Calculated properties

Q: What does DFT (r2SCAN) give for a small hole polaron in Ta2Ni3S8 (Pbam) (remark: no self-trapped carrier was found)?
A: The polaron stabilization energy is 0.00 eV.

Task: estimate the DFT (r2SCAN) result for a neutral P vacancy in Zr4PSe5 (C2/m) (P-rich).
Answer: unrelaxed defect formation energy 4.70 eV and Δμ_tot 0.0 Bohr magnetons

Q: What does DFT (r2SCAN) give for the (010) surface of Co5Ga (C2/m) (ending in CoGa over 2 Co)?
A: The electron work function is 4.35 eV.

Q: What does r²SCAN+rVV10 with HSE06 band edges give for Ga on W's site in 2H-WSe2 (P63/mmc) (remark: further charges may be stable)?
A: The emission FWHM at 300 K for electron capture in charge state 0 is 0.16 eV.

Q: What does DFT (r2SCAN) give for LaAuO3 (Pbcm)?
A: The E_hull is 0.0 meV/atom, the cohesion energy is 5.27 eV per atom, the mass density is 8.43 g/cm3 and the formation energy with SOC is -2.110 eV per atom.

Task: estimate the r²SCAN with HSE06 band edges result for In on Zn's site in CuZn2AlS4 (I-42m).
Answer: number of unpaired electrons (q = +1) 0.00, number of unpaired electrons (q = 0) 1 and number of unpaired electrons (q = -1) 0.00

Q: What does DFT (r2SCAN) give for the (111) surface of PrRh3C (Pm-3m) (ending in half a plane of C over PrRh3)?
A: The isotropic part of the surface stress tensor (positive for tension) is 2.3 N/m.

Q: What does DFT (r2SCAN) give for AgCrF7 (001) (Pnma) (2 F (out of CrF2) termination above F, Cr (out of CrF2), F, 2 F, F, Ag, Ag, F, 2 F, F, CrF2, F, F and CrF2)?
A: The calculated surface band gap is 0.18 eV.

Task: estimate the RPA+ on r²SCAN's orbitals result for Be migration by the interstitial mechanism in CdTe (zinc-blende, charge +2) (remark: this method missed its lab check).
Answer: migration barrier in all three dimensions 0.76 eV

Q: What does DFT (r2SCAN) give for Ca on Zr's site next to Ga on Zr's site in monoclinic ZrO2 (P21/c)?
A: The E_b (energy cost of separating the pair) for (Ca_Zr–Ga_Zr)′′′ from Ca_Zr′′ + Ga_Zr′ is -0.07 eV.

Task: estimate the r²SCAN+rVV10 result for the (10-11) surface of Rb4CaBr6 (R-3c) (ending in Br over half a plane of Rb and Rb, from the bulk band edges).
Answer: ionization potential (IP) 6.08 eV

Q: What does DFT (r2SCAN) give for dilute titanium substituting for iron in orthorhombic iron tetraboride?
A: The dissolution enthalpy under solute-saturated conditions is 1.86 eV and the relaxation volume ΔV_rel is 6.0 Å³ per solute atom.